Computed values

ZrOsSi (Pnma) | r2SCAN+SOC (remark: The undoped crystal's own electrons and holes change the coefficient by 10 μV/K or more up to 10²⁰ per cm³ at 300 K, up to 10²¹ at 600 K and up to 10²¹ at 900 K, and the second set's often at heavier doping and lower temperature too. Those values, of which some even have their sign reversed, hang on the overlap, and on giving electrons and holes the same relaxation time. HSE06 gives these bands a gap of 0.02 eV) | σ/τ (undoped, 300 K) 17 ×10¹⁸ per Ω m s | σ/τ (undoped, 600 K) 25 ×10¹⁸ per Ω m s | σ/τ (undoped, 900 K) 36 ×10¹⁸ per Ω m s
PrPdP (P63/mmc) | r2SCAN+SOC (remark: The undoped crystal's own electrons and holes change the coefficient by 10 μV/K or more up to 10²¹ per cm³ at 300 K, up to 10²¹ at 600 K and up to 10²¹ at 900 K, and the second set's often at heavier doping and lower temperature too. Those values, of which some even have their sign reversed, hang on the overlap, and on giving electrons and holes the same relaxation time. r2SCAN can close a real gap. In the DFT code and without spin-orbit coupling, HSE06 gives these bands no gap) | σ/τ (undoped, 300 K) 150 ×10¹⁸ per Ω m s | σ/τ (undoped, 600 K) 150 ×10¹⁸ per Ω m s | σ/τ (undoped, 900 K) 150 ×10¹⁸ per Ω m s
alpha-MoSi2 (I4/mmm) | r2SCAN+SOC (remark: The undoped crystal's own electrons and holes change the coefficient by 10 μV/K or more up to 10²¹ per cm³ at 300 K, up to 10²¹ at 600 K and up to 10²¹ at 900 K, and the second set's often at heavier doping and lower temperature too. Those values hang on the overlap, and on giving electrons and holes the same relaxation time. HSE06 gives these bands no gap) | ratio of a-axis electrical conductivity to relaxation time at 300 K without doping 93 ×10¹⁸ per Ω m s | ratio of a-axis electrical conductivity to relaxation time at 600 K without doping 93 ×10¹⁸ per Ω m s | ratio of a-axis electrical conductivity to relaxation time at 900 K without doping 94 ×10¹⁸ per Ω m s | undoped electrical conductivity over relaxation time along the c axis at 300 K 140 ×10¹⁸ per Ω m s | undoped electrical conductivity over relaxation time along the c axis at 600 K 140 ×10¹⁸ per Ω m s | undoped electrical conductivity over relaxation time along the c axis at 900 K 140 ×10¹⁸ per Ω m s
Pt5PbSi (P4/mmm) | r2SCAN+SOC (remark: The undoped crystal's own electrons and holes change the coefficient by 10 μV/K or more up to 10²¹ per cm³ at 300 K, up to 10²¹ at 600 K and up to 10²¹ at 900 K, and the second set's often at heavier doping and lower temperature too. Those values, of which some even have their sign reversed, hang on the overlap, and on giving electrons and holes the same relaxation time. HSE06 gives these bands no gap) | ratio of a-axis electrical conductivity to relaxation time at 300 K without doping 110 ×10¹⁸ per Ω m s | ratio of a-axis electrical conductivity to relaxation time at 600 K without doping 110 ×10¹⁸ per Ω m s | ratio of a-axis electrical conductivity to relaxation time at 900 K without doping 110 ×10¹⁸ per Ω m s | undoped electrical conductivity over relaxation time along the c axis at 300 K 170 ×10¹⁸ per Ω m s | undoped electrical conductivity over relaxation time along the c axis at 600 K 170 ×10¹⁸ per Ω m s | undoped electrical conductivity over relaxation time along the c axis at 900 K 170 ×10¹⁸ per Ω m s